Calculated properties

With transition-state theory on r2SCAN+rVV10, we obtain for the reaction [C4H9S]* + HfCp(NMe2)3 → NMe2* + [C4H9S]Hf(C5H5)(NMe2)2 (HfCp(NMe2)3 = (cyclopentadienyl)tris(dimethylamido)hafnium) at a full inhibitor layer of butanethiol (bound by BuSH → C4H9S* + ½ H2; 6.1 per nm²), less one molecule per cell, on bare tungsten(110) (1.48 nm² surface unit cell, gas-phase pressure of 10 Pa) (remark: not checked against measurements; from a constrained structure, not a true saddle; the reference layer relaxed to a lower form; with estimated vibrations) a log10 of the first-order pre-exponential factor for reaction of the adsorbed species in s⁻¹ at 250 °C of 8.2 and a log10 of the rate constant from the adsorbed state in s⁻¹ at 250 °C of -63.0.
Calculations on the reaction O-H* + HfCl4 → O-HfCl3* + HCl at a full inhibitor layer of benzoic acid (bound by PhCOOH + OH* → C7H5O2* + H2O; 5.0 per nm²) on amorphous HfO₂ with 6.7 OH/nm² (slab cell with a surface area of 1.19 nm²) with HSE06-D3(BJ)//r2SCAN+rVV10 (remark: not checked against measurements; from a constrained structure, not a true saddle; one patch of a glass that a learned potential made) yield a ΔE‡ relative to the separated reactants of 3.58 eV, an activation energy from the adsorbed state of 4.12 eV and a shift of the transition-state energy by the inhibitor, inhibited less uninhibited surface, each at its best site of 5.34 eV.
With transition-state theory on optB88-vdW//r2SCAN+rVV10, we obtain for the reaction Ru(EtCp)2 → C14H17Ru* + H* (by C-H scission; Ru(EtCp)2 = bis(ethylcyclopentadienyl)ruthenium) at a full inhibitor layer of isopropanol (bound by iPrOH → C3H7O* + ½ H2; 3.4 per nm²) on bare copper(111) (1.48 nm² surface unit cell, gas-phase pressure of 10 Pa) (remark: not checked against measurements; assumes that the H is carried off; the inhibitors move aside, over an unknown barrier; with estimated vibrations) a common logarithm of the net per-site reaction rate in s⁻¹ at 150 °C, competition from other reactions ignored of -15.0, a common logarithm of the net per-site reaction rate in s⁻¹ at 250 °C, competition from other reactions ignored of -12.3 and a common logarithm of the net per-site reaction rate in s⁻¹ at 350 °C, competition from other reactions ignored of -10.3.
Calculations on the reaction Mo(CO)2(NO)* + H2 → Mo(CO)(NO)(H2)* + CO on TiN(111), with a full layer of O in the places of the next N, and H on one O in three, carrying the product of O-H* + Mo(MeCp)(CO)2(NO) → O-Mo(CO)2(NO)* + MeCpH (slab cell with a surface area of 0.93 nm²) with rev-vdW-DF2//r2SCAN+rVV10 (remark: not checked against measurements; a higher saddle may lie on the way) yield an activation energy from the adsorbed state of 1.60 eV and a ΔE‡ relative to the separated reactants of 1.49 eV.
Calculations on bis(acetylacetonato)dicarbonylruthenium adsorbed on a full inhibitor layer of acetylacetone (enol) (bound by Hacac → C5H7O2* + ½ H2; 2.5 per nm²) on bare ruthenium(0001) (slab cell with a surface area of 1.57 nm²) with r2SCAN+rVV10 (remark: not checked against measurements; the adsorbed precursor has a lower state, perhaps behind a barrier; the inhibitors move aside, over an unknown barrier) yield an adsorption energy for molecular (undissociated) adsorption, negative if favorable of -1.19 eV.
With transition-state theory on rev-vdW-DF2//r2SCAN+rVV10, we obtain for the reaction O-H* + SiH2I2 → O-SiHI2* + H2 at a full inhibitor layer of (dimethylamino)trimethylsilane (bound by SiMe3(NMe2) + H* → SiC3H9* + C2H7N; 2.8 per nm²) on amorphous SiO₂ with 4.1 OH/nm² (1.45 nm² surface unit cell, gas-phase pressure of 10 Pa) (remark: not checked against measurements; one patch of a glass that a learned potential made; the slab has a lower form; with estimated vibrations) a log10 of the rate constant from the adsorbed state in s⁻¹ at 400 °C of -4.8.